Simulation summary

La₅Zn₄Al(110) (#123), 10.4 Å thick film by DFT-HSE06 (remark: doubtful: it includes the strain energy of another functional's geometry) → E_surf 0.81 J m-2
ordered InP₀.₅As₀.₅(010) (#26), 21.9 Å thick film by DFT-PBEsol → E_surf 0.49 J m-2